Calculated properties

[r2SCAN meta-GGA] Bi2Pt7CaP2 [I4/mmm]: volume = 19 Å³/atom
[r2SCAN meta-GGA] PaAl4Cu3O12 [Im-3]: net moment = 0.1 μB/atom
[r2SCAN+U] ZnCuF4 [Cmmm]: mean Bader basin volume (Cu) = 8.8 Å³, mean Bader basin volume (Zn) = 8.7 Å³, mean Bader basin volume (F) = 12.6 Å³
[r2SCAN meta-GGA] InAg2MgBa [I-4m2]: electrons per atom (filled shells, Ba 5p) = 6.0, band centre from the Fermi level (filled shells, Ba 5p) = -13.91 eV, electrons per atom (filled shells, Ag 4d) = 9.9, band centre from the Fermi level (filled shells, Ag 4d) = -5.07 eV, electrons per atom (filled shells, In 5s) = 1.6, band centre from the Fermi level (filled shells, In 5s) = -5.36 eV